Q: What does CCSD(T)//ωB97X-D3(BJ) give for the gas-phase dissociative ionization e⁻ + FeCpH(CO) → FeCpH + CO⁺ + 2 e⁻ (remark: not checked against measurements; some of this molecule's thresholds have a large triples correction)?
A: The thermochemical threshold energy at 0 K is 15.00 eV.

Q: What does rev-vdW-DF2 on r2SCAN+rVV10 geometries give for one H2 molecule in a-Zr₂Al₂O₇ (at one cell's bottleneck, in a ring of 3 Al, 1 Zr and 4 O atoms, centred 1.64 Å from the nearest atom of the undisturbed glass, closest contact H to O 1.76 Å) (remark: not checked against measurements; a learned potential made the glass; for the intact gas, which may also react with the glass; a lower path may be missing)?
A: The barrier to permeation (highest point of the easiest path through the glass, relative to the free gas) is 2.33 eV and the barrier to diffusion (highest point of the easiest path through the glass, relative to the lowest site) is 2.12 eV.

Task: estimate the PBEsol on rescaled r2SCAN geometries result for a substrate-free layer, 3.1 nm thick, parallel to the (0001) plane of trigonal Al3 Pd2 (P3̄m1, no. 164) (30 atomic layers thick, Al surface and Pd subsurface layers on each side, 1.02 Å apart before relaxation).
Answer: density of states at the Fermi level 0.252 states/(eV atom)

Q: What does r2SCAN give for Zn at the Ga position neighboring Mg at the Ga position (ZnGa–MgGa) in wurtzite gallium(III) nitride (total spin moment of 2 μB in the 0 charge state and 1 μB in the -1 charge state) (remark: depends on the cell's size)?
A: The mass-weighted displacement ΔQ between the charge states (0/-1) is 0.35 amu^½ Å and the largest displacement of an atom between the charge states (0/-1) is 0.02 Å.

Q: What does rev-vdW-DF2 give for Sc(Me-amd)3 adsorbed on Al/Sc-terminated Al3Sc(111) precovered with 15.3 Al per nm² (2.03 nm² cell, Me-amd: N,N'-dimethylacetamidinate) (remark: this method missed its lab check on clean surfaces; the surface itself rearranges; the layer rearranges into a higher form than its reference, and a lower one may exist)?
A: The adsorption energy (negative if bound) is -3.09 eV.

Q: What does G0W0@ωB97X-D3(BJ)//ωB97X-D3(BJ) give for gaseous SiCl3(NMe2) (name: trichloro(dimethylamino)silane)?
A: The binding energy of occupied level 13 (counted from the highest, with levels of like energy grouped) is 16.3 eV and the binding energy of occupied level 14 (counted from the highest, with levels of like energy grouped) is 17.9 eV.

Q: What does r2SCAN on HSE06 geometries give for Ti at the Hf position neighboring In at the Hf position (TiHf–InHf) in monoclinic hafnium dioxide (P2₁/c, no. 14) (charge 0, spin 1/2, about C1 symmetry, nucleus: In with 7 O at 2.10 to 2.40 Å, part of the defect, 2.34 Å from the atom with the most spin) (remark: a lower, rearranged state exists)?
A: The quadrupole coupling eQVzz/h of ¹¹⁵In is 120 MHz and the net spin on the atom (in its Voronoi cell) is -0.003 electrons.

Q: What does harmonic transition-state theory on r2SCAN+rVV10//rev-vdW-DF2 give for the reaction ZrCpCl* → ZrCl* + (Cp)* on Al-terminated D023-ZrAl3(110) (remark: the same calculation in rev-vdW-DF2 missed its lab check on barriers; a much lower path may exist; DFT didn't follow the whole path)?
A: The log10 of the forward rate constant in s⁻¹ (200 °C) is -6.0, the log10 of the forward rate constant in s⁻¹ (300 °C) is -2.5, the log10 of the forward rate constant in s⁻¹ (400 °C) is -0.1 and the log10 of the backward rate constant in s⁻¹ (300 °C, per site at unit coverages) is 7.1.

Q: What does LAK on r2SCAN geometries give for a Zn atom (bonded to 5 O; 3.73 Å from the defect) at an O vacancy with one H 3.6 Å away (charge -1; as H on metal; the missing O was bonded to 1 In, 2 Ga and 1 Zn; the metals nearest to the vacant site are Ga at 1.3 Å, In at 1.7 Å, Zn at 2.7 Å, Ga at 3.1 Å and Zn at 3.3 Å) in amorphous indium gallium zinc oxide with an atomic ratio of In:Ga:Zn = 2:1:3 (remark: such values missed their lab check; a learned potential made the glass; metals trap two of the electrons, and in HSE06 such forms are almost never as stable as charge +1)?
A: The quadrupole coupling C_Q of ⁶⁷Zn is 15.3 MHz.

Q: What does PBEsol ΔSCF on r2SCAN+rVV10 geometries give for a surface Ge atom (bonded to 3 Ge, and to C of the adsorbate; 0.4 Å below the adsorbate-free surface's top heavy atom) beside reacted Pt(MeCp)Me3 (split into C8H13Pt (on Ge) and CH3 (on Ge)) on clean (100) surface of germanium with p(2×2) ordering of buckled dimers (adsorption density 0.78 nm⁻²) (remark: its lab check passed, but had no case like this; a 3p hole stands in for the 3d one; other products may be lower)?
A: The core-level Ge 3d5/2 binding energy (from the vacuum level of the adsorbate-free surface, calibrated to one measured line) is 33.58 eV and the core-level Ge 3d5/2 binding-energy shift (relative to the substrate's own line) is -0.24 eV.

Task: estimate the PBE0-D3(BJ)/SMD//B3LYP-D4 result for OH⁻-induced rupture of the Si–Si bond in the model SiGe cluster Si(OH)₃-Si(SiH₃)(GeH₃)₂ in water (plus 3 explicit H2O, etchant conc. 1 M, proceeding associatively) (remark: this method missed its lab check).
Answer: Gibbs energy barrier at 25 °C (largest rise from the reactants or any minimum reached first) 62.4 kJ/mol and log10 of the Eyring rate per bond in s⁻¹ (25 °C, 1 mol/L of etchant) 1.9

Q: What does G0W0@ωB97X-D3(BJ)//ωB97X-D3(BJ) give for gaseous HfPh(OMe)3 (name: trimethoxo(phenyl)hafnium) (remark: not checked against measurements)?
A: The binding energy of occupied level 7 (counted from the highest, with levels of like energy grouped) is 12.0 eV, the binding energy of occupied level 8 (counted from the highest, with levels of like energy grouped) is 13.0 eV, the binding energy of occupied level 9 (counted from the highest, with levels of like energy grouped) is 14.0 eV, the binding energy of occupied level 10 (counted from the highest, with levels of like energy grouped) is 14.4 eV, the binding energy of occupied level 11 (counted from the highest, with levels of like energy grouped) is 14.9 eV and the binding energy of occupied level 12 (counted from the highest, with levels of like energy grouped) is 15.2 eV.

Q: What does r2SCAN with half a core hole give for an O atom (neighbours Zn at 1.99 Å (which has 4 O), Zn at 2.07 Å (4 O), In at 2.10 Å (5 O), In at 2.11 Å (5 O)) in amorphous indium-zinc oxide (1:2 In:Zn) (undefected host, quenched structure no. 6, broadening width 1 eV, energies corrected to reproduce the experimental peak in ZnO) (remark: not checked against measurements; a learned potential made the glass)?
A: The peak cross-section of the O K-edge absorption (1st of 3 peaks) is 0.92 Mb, the peak cross-section of the O K-edge absorption (2nd of 3 peaks) is 0.83 Mb and the peak cross-section of the O K-edge absorption (3rd of 3 peaks) is 1.00 Mb.

Q: What does HSE06 give for a Si monovacancy neighboring Sn at the Ge position (VSi–SnGe) in zincblende SiGe (F4̄3m, no. 216) (an ordered alloy, charge 0, spin 1, about C3v symmetry, nucleus: Si with 3 Ge at 2.39 to 2.44 Å and 1 Sn at 2.70 Å, 4.31 Å from the atom with the most spin, mean of 3 alike) (remark: the ground state is unsure; probably depends on the cell's size)?
A: The net spin on the atom (in its Voronoi cell) is 0.066 electrons, the net s spin on the atom (in its PAW sphere) is 0.006 electrons and the net p spin on the atom (in its PAW sphere) is 0.027 electrons.

Q: What does r2SCAN give for S diffusion in bulk hcp Ru (remark: this method missed its lab check)?
A: The energy of the substitutional S above the most stable state of S there is 0.00 eV, the energy of the pair of substitutional S and a vacancy on Ru sites above the most stable state of S there is 1.75 eV and the energy of the S interstitial or interstitialcy above the most stable state of S there is 2.09 eV.

Q: What does r2SCAN on HSE06 geometries give for Ti at the Hf position neighboring P at the Si position (TiHf–PSi) in hafnon (hafnium orthosilicate) (charge -1, spin 1, about Cs symmetry, nucleus: Ti with 7 O at 2.13 to 2.46 Å, part of the defect and with the most spin)?
A: The net spin on the atom (in its Voronoi cell) is 1.694 electrons.